When the boron interstitial (B_i) in rock-salt zirconium(III) nitride (in the lowest-energy configuration along its migration path) is calculated with RPBE (remark: a rival form or path lies close; not checked against measurements), the lowest principal value of the force dipole tensor (positive when it dilates the crystal) is 12.4 eV, the second-largest principal component of the elastic dipole tensor (positive if the defect expands the lattice) is 25.0 eV and the maximum eigenvalue of the elastic dipole tensor P_ij (positive = expansive) is 25.0 eV.